DFT results

At the GGA-PBEsol level, ZnIn4P4S (R3m) shows a hole mass (harmonic mean over directions) of 0.158 m_e. According to EV93, Na₂ZnO₂ (No. 139) (remark: doubtful) has a hole mass (harmonic mean over directions) of 2.180 m_e. According to BEEF-vdW, SbInSe2 (Cm) has a hole mass (harmonic mean over directions) of 0.266 m_e. According to r²SCAN+D3(BJ)-ATM, BaSnTeO₆ (No. 188) has a hole mass (harmonic mean over directions) of 1.939 m_e. At the GGA-PBEsol level, AlPTeSe3 (P1) shows a hole mass (harmonic mean over directions) of 0.723 m_e, a shear modulus (Hill average) of 12.13 GPa, a Young's modulus (Hill average) of 30.47 GPa, a Poisson's ratio (Hill average) of 0.256 and a longitudinal speed of sound in a polycrystal of 2.923 km/s. According to LDA, CsRbNa₄Cu₂S₄ (No. 65) has a hole mass (harmonic mean over directions) of 1.527 m_e and a highest zone-centre vibration of the computed cell of 448.3 cm⁻¹. According to r²SCAN+D3(BJ), AlPSiSe (No. 156) has a hole mass (harmonic mean over directions) of 0.449 m_e. At the r²SCAN level, SrIrO6I (P312) shows a hole mass (harmonic mean over directions) of 2.644 m_e. According to LDA, BaGa2O4 (P6322) has a hole mass (harmonic mean over directions) of 0.906 m_e. At the MS0 level, Mn₂As₅P₃ (No. 1) shows a hole mass (harmonic mean over directions) of 1.520 m_e. According to TASK, ZnHfF₆ (No. 148) (remark: doubtful) has a hole mass (harmonic mean over directions) of 1.899 m_e. At the r²SCAN+D3(BJ) level, ScZnAlO₄ (No. 74) shows a hole mass (harmonic mean over directions) of 1.141 m_e. According to r²SCAN+D3(BJ), C₂MgN₂S₂ (No. 14) has a hole mass (harmonic mean over directions) of 2.216 m_e. According to r²SCAN+D3(BJ)-ATM, Li2LaInO4 (I-42m) (remark: doubtful) has a hole mass (harmonic mean over directions) of 3.154 m_e. At the r²SCAN level, RbPbIrH₆ (No. 156) shows a hole mass (harmonic mean over directions) of 2.167 m_e. At the AM05 level, MgIn₂Se₂Te₂ (No. 5) shows a hole mass (harmonic mean over directions) of 0.261 m_e. According to GGA-PBEsol, CdBe₆S₇ (No. 160) has a hole mass (harmonic mean over directions) of 0.715 m_e, a shear modulus (Hill average) of 51.75 GPa, a Young's modulus (Hill average) of 129.9 GPa, an elastic constant C11 of 161.3 GPa and an elastic constant C12 of 49.21 GPa. According to r²SCAN, Ca4Mg2Sb3As (Cm) has a hole mass (harmonic mean over directions) of 0.405 m_e. At the sX-LDA level, H₆O₂ICl (No. 160) shows a hole mass (harmonic mean over directions) of 2.018 m_e and a highest zone-centre vibration of the computed cell of 3248 cm⁻¹. At the HLE17 level, RbCaAt3 (P63/mmc) shows a hole mass (harmonic mean over directions) of 1.179 m_e. According to GGA-PBEsol, In₂Al₂Sb₃As (No. 115) has a hole mass (harmonic mean over directions) of 0.070 m_e, a shear modulus (Hill average) of 26.14 GPa, a Young's modulus (Hill average) of 67.05 GPa, an elastic constant C11 of 91.78 GPa and an elastic constant C12 of 23.39 GPa. At the r²SCAN level, Cd₃MgSe₃Te (No. 156) shows a hole mass (harmonic mean over directions) of 0.419 m_e. According to MS-PBEl, Cd₂MgSTe₂ (No. 156) has a hole mass (harmonic mean over directions) of 0.294 m_e. At the PBEsol+SOC level, SrCa₂Te₃ (No. 164) shows a hole mass (harmonic mean over directions) of 0.280 m_e. According to r²SCAN, LaHfBiO₆ (No. 149) (remark: doubtful) has a hole mass (harmonic mean over directions) of 3.670 m_e. At the GGA-PBEsol level, Cs₂ZnSnTe₄ (No. 121) shows a hole mass (harmonic mean over directions) of 0.461 m_e, a shear modulus (Hill average) of 8.93 GPa, a Young's modulus (Hill average) of 22.91 GPa, an elastic constant C11 of 29.57 GPa and an elastic constant C12 of 10.93 GPa. At the r²SCAN level, Sr₂LaFeO₆ (No. 225) (remark: not the ground state; doubtful) shows a hole mass (harmonic mean over directions) of 1.809 m_e. According to r²SCAN, MgHg2ZnS4 (I-42m) has a hole mass (harmonic mean over directions) of 0.339 m_e. At the optPBE-vdW level, Mg₂ZrSO₃ (No. 8) (remark: doubtful) shows a hole mass (harmonic mean over directions) of 0.795 m_e. At the GGA-PBEsol level, RbK₂TlCl₄ (No. 10) (remark: doubtful) shows a hole mass (harmonic mean over directions) of 1.670 m_e. At the GGA-PBEsol level, BaAu₂SnO₂Se₂ (No. 5) shows a hole mass (harmonic mean over directions) of 0.698 m_e, a shear modulus (Hill average) of 5.46 GPa, a Young's modulus (Hill average) of 14.52 GPa, a Poisson's ratio (Hill average) of 0.330 and a longitudinal speed of sound in a polycrystal of 1.761 km/s. At the GGA-PBEsol level, Ga5Al3Sb8 (Amm2) shows a hole mass (harmonic mean over directions) of 0.078 m_e.